{"formula": "Bi2O8SSi", "sg": "I-4", "xc": "r2SCAN+rVV10", "magnetization M [μ_B/atom]": 0.00}
{"formula": "F2SSi", "sg": "Amm2", "xc": "DFT (r2SCAN)", "magnetization M [μ_B/atom]": 0.00}
{"formula": "InO10Tl3Zr2", "sg": "P21/m", "xc": "DFT (r2SCAN)", "magnetization M [μ_B/atom]": 0.00}
{"formula": "BeS2Sr", "sg": "I-42d", "xc": "DFT (r2SCAN)", "magnetization M [μ_B/atom]": 0.00}
{"formula": "FHInNO4", "sg": "C2/m", "xc": "HSE06+D3", "magnetization M [μ_B/atom]": 0.00}
{"formula": "AsNb7O32V8", "sg": "P1", "xc": "hybrid DFT (HSE06)", "remark": "the magnetic order is undecided", "magnetization M [μ_B/atom]": 0.17}
{"formula": "Al2Ga2MgSe6Te2Zn", "sg": "Cmm2", "xc": "r2SCAN+rVV10", "magnetization M [μ_B/atom]": 0.00}
{"formula": "BaGa2Pd2", "sg": "Fddd", "xc": "DFT (PBEsol)", "magnetization M [μ_B/atom]": 0.00}
{"formula": "SrCaW2O8", "sg": "P-1", "xc": "hybrid DFT (HSE06)", "magnetization M [μ_B/atom]": 0.00}
{"formula": "Al2S4V", "sg": "P-3m1", "xc": "r2SCAN+rVV10", "magnetization M [μ_B/atom]": 0.00}
{"formula": "Be2S3Zn", "sg": "Imm2", "xc": "r2SCAN+rVV10", "magnetization M [μ_B/atom]": 0.00}
{"formula": "Cl15Li31MnO8Se", "sg": "Pm", "xc": "DFT (r2SCAN)", "magnetization M [μ_B/atom]": 0.00}
{"formula": "As2GeK2", "sg": "Ibam", "xc": "DFT (r2SCAN)", "magnetization M [μ_B/atom]": 0.00}
{"formula": "AlGaS4Si", "sg": "I222", "xc": "DFT (r2SCAN)", "magnetization M [μ_B/atom]": 0.00}
{"formula": "As3CaIn2Nd", "sg": "P3m1", "xc": "DFT (r2SCAN)", "remark": "4f moments left out", "magnetization M [μ_B/atom]": 0.00}
{"formula": "Pt", "sg": "P63/mmc", "xc": "DFT (LDA)", "magnetization M [μ_B/atom]": 0.00}
{"formula": "Ba2Sr2GeTe2", "sg": "Fdd2", "xc": "r2SCANh", "magnetization M [μ_B/atom]": 0.00}
{"formula": "TeZr", "sg": "P4/nmm", "xc": "DFT (r2SCAN)", "magnetization M [μ_B/atom]": 0.00}
{"formula": "MoReO6", "sg": "Fm-3m", "xc": "DFT (r2SCAN)", "magnetization M [μ_B/atom]": 0.00}
{"formula": "ZnH(OH)", "sg": "Pna21", "xc": "DFT (r2SCAN)", "magnetization M [μ_B/atom]": 0.00}
{"formula": "C6Li2O6Ta3Zr6", "sg": "C2/m", "xc": "DFT (r2SCAN)", "magnetization M [μ_B/atom]": 0.00}
{"formula": "Al4CuNa3O8", "sg": "P1", "xc": "hybrid DFT (HSE06)", "magnetization M [μ_B/atom]": 0.00}
{"formula": "NaS2Y", "sg": "R-3m", "xc": "r2SCAN+rVV10", "magnetization M [μ_B/atom]": 0.00}
{"formula": "Al6Ca3O24ScSn3Y3", "sg": "R-3c", "xc": "r2SCAN+rVV10", "magnetization M [μ_B/atom]": 0.00}
{"formula": "MgP2Si", "sg": "Pna21", "xc": "hybrid DFT (HSE06)", "magnetization M [μ_B/atom]": 0.00}
{"formula": "C2Li2", "sg": "Cmce", "xc": "DFT (r2SCAN)", "magnetization M [μ_B/atom]": 0.00}
{"formula": "Nb2PSe2", "sg": "R3m", "xc": "DFT (r2SCAN)", "remark": "the magnetic order is undecided", "magnetization M [μ_B/atom]": 0.06}
{"formula": "AgCo2Se4", "sg": "C2/m", "xc": "r2SCAN+rVV10", "magnetization M [μ_B/atom]": 0.00}
{"formula": "AlBO3", "sg": "Pnma", "xc": "DFT (r2SCAN)", "magnetization M [μ_B/atom]": 0.00}
{"formula": "Be6Cd27Ga2S35", "sg": "P1", "xc": "HSEsol", "magnetization M [μ_B/atom]": 0.00}
{"formula": "wurtzite BP", "xc": "r2SCAN+rVV10", "magnetization M [μ_B/atom]": 0.00}
{"formula": "BaO6PtTe", "sg": "P312", "xc": "hybrid DFT (HSE06)", "magnetization M [μ_B/atom]": 0.00}